With the Bethe-Salpeter equation for an X-ray absorption spectrum (on r2SCAN's bands), we obtain for CaBi2Ta2O9 (C2/m) (remark: at one of O's 4 sites) a BSE absorption cross-section at the first O K-edge peak of 1.85 Mb.

Calculations on monoclinic Cu(CO)(HF)(BF₄) (P2₁/m) with the Bethe-Salpeter equation for an X-ray absorption spectrum (on r2SCAN's bands) yield a BSE absorption cross-section at the first O K-edge peak of 7.15 Mb.

With the Bethe-Salpeter equation for an X-ray absorption spectrum (on r2SCAN's bands), we obtain for triclinic BaBi₂OF₁₀ (P1̄) a BSE absorption cross-section at the first O K-edge peak of 3.02 Mb.

With the Bethe-Salpeter equation for an X-ray absorption spectrum (on r2SCAN's bands), we obtain for triclinic aluminum vanadate (P1̄) (remark: at one of O's 12 sites) a BSE absorption cross-section at the first O K-edge peak of 2.23 Mb.

With the Bethe-Salpeter equation for an X-ray absorption spectrum (on r2SCAN's bands), we obtain for MgAlNOF6 (Ima2) a BSE absorption cross-section at the first O K-edge peak of 8.91 Mb.

Calculations on (NO2)B2F7 (C2/c) with the Bethe-Salpeter equation for an X-ray absorption spectrum (on r2SCAN's bands) yield a BSE absorption cross-section at the first O K-edge peak of 7.72 Mb.

With the Bethe-Salpeter equation for an X-ray absorption spectrum (on r2SCAN's bands), we obtain for orthorhombic oxygen difluoride (Aea2) a BSE absorption cross-section at the first O K-edge peak of 10.42 Mb.

Calculations on monoclinic (OF₂)(CF₄) (Cm) with the Bethe-Salpeter equation for an X-ray absorption spectrum (on r2SCAN's bands) yield a BSE absorption cross-section at the first O K-edge peak of 10.4 Mb.

Calculations on monoclinic oxygen monofluoride (C2) with the Bethe-Salpeter equation for an X-ray absorption spectrum (on r2SCAN's bands) yield a BSE absorption cross-section at the first O K-edge peak of 7.08 Mb.

With the Bethe-Salpeter equation for an X-ray absorption spectrum (on r2SCAN's bands), we obtain for ScRuNOF6 (Aea2) a BSE absorption cross-section at the first O K-edge peak of 7.29 Mb.

Calculations on rhombohedral nitrosonium hexafluorophosphate (R3) with the Bethe-Salpeter equation for an X-ray absorption spectrum (on r2SCAN's bands) yield a BSE absorption cross-section at the first O K-edge peak of 10.57 Mb.

With the Bethe-Salpeter equation for an X-ray absorption spectrum (on r2SCAN's bands), we obtain for monoclinic tantalum oxytribromide (P2₁/m) a BSE absorption cross-section at the first O K-edge peak of 3.64 Mb.

Calculations on Li3(O2)F (P63/mmc) with the Bethe-Salpeter equation for an X-ray absorption spectrum (on r2SCAN's bands) yield a BSE absorption cross-section at the first O K-edge peak of 5.72 Mb.

With the Bethe-Salpeter equation for an X-ray absorption spectrum (on r2SCAN's bands), we obtain for orthorhombic (OF₂)(PF₅) (Pmn2₁) a BSE absorption cross-section at the first O K-edge peak of 10.14 Mb.

With the Bethe-Salpeter equation for an X-ray absorption spectrum (on r2SCAN's bands), we obtain for monoclinic Ga₃OCl₅ (P2₁/c) a BSE absorption cross-section at the first O K-edge peak of 3.07 Mb.

Calculations on triclinic Bi₂NOF₁₁ (P1) with the Bethe-Salpeter equation for an X-ray absorption spectrum (on r2SCAN's bands) yield a BSE absorption cross-section at the first O K-edge peak of 10.01 Mb.

Calculations on tetragonal K₄(O₂)Cl₂ (I4/mmm) with the Bethe-Salpeter equation for an X-ray absorption spectrum (on r2SCAN's bands) yield a BSE absorption cross-section at the first O K-edge peak of 5.42 Mb.

Calculations on trigonal Ca₂(O₂)F₂ (P3̄m1) with the Bethe-Salpeter equation for an X-ray absorption spectrum (on r2SCAN's bands) yield a BSE absorption cross-section at the first O K-edge peak of 5.15 Mb.

Calculations on YScO2(O2) (Cm) (element: O, site: O3) with the Bethe-Salpeter equation for an X-ray absorption spectrum (on r2SCAN's bands) (remark: at one of O's 4 sites) yield a BSE absorption cross-section at the first O K-edge peak of 5.02 Mb.

With the Bethe-Salpeter equation for an X-ray absorption spectrum (on r2SCAN's bands), we obtain for orthorhombic nitrosonium tetrafluoroborate (Pnma) a BSE absorption cross-section at the first O K-edge peak of 10.12 Mb.

With the Bethe-Salpeter equation for an X-ray absorption spectrum (on r2SCAN's bands), we obtain for trigonal SrBi₂O₆ (P3̄1m) a BSE absorption cross-section at the first O K-edge peak of 2.59 Mb.

With the Bethe-Salpeter equation for an X-ray absorption spectrum (on r2SCAN's bands), we obtain for hexagonal Li₄Ca(O₂)₃ (P6̄c2) a BSE absorption cross-section at the first O K-edge peak of 5.41 Mb.

With the Bethe-Salpeter equation for an X-ray absorption spectrum (on r2SCAN's bands), we obtain for monoclinic K₂WOF₆ (Cm) a BSE absorption cross-section at the first O K-edge peak of 5.13 Mb.

Calculations on CuNOF4 (P-1) with the Bethe-Salpeter equation for an X-ray absorption spectrum (on r2SCAN's bands) yield a BSE absorption cross-section at the first O K-edge peak of 9.41 Mb.